Computed values

GaN, defect pair of N-site O and the F interstitial, charge +1, spin 1/2, about C1 symmetry, nucleus: Ga with 4 N at 1.94 Å, 1.94 Å from the atom with the most spin
functional: r2SCAN on HSE06 geometries
remark: this charge is never the stable one
C_Q(⁶⁹Ga): 14.8 MHz
spin-up minus spin-down electron count in the atom's Voronoi cell: -0.008 electrons